Formula & Case & Theory & Remark & Shortest Mo–O bond length [Å] & Longest Mo–O bond [Å] & Minimum Mo–Mo bond length [Å] & d_max(Mo–Mo) [Å] & Mo(surface)-O(adsorbate) bond distance [Å] \\
\hline
Mo(110), with half a layer of O in threefold hollows (2×1) & surface Mo atom (bonded to 2 O and 10 Mo, and to O of the adsorbate; 1.1 Å below the adsorbate-free surface's top heavy atom) beside the adsorbed product of the step H2O → OH* + H* (H2O dissociates at a bond to H), coverage 0.89 per nm² & r²SCAN+rVV10 & the product may have lower forms & 2.04 & 2.07 & 2.68 & 3.17 & 2.25 \\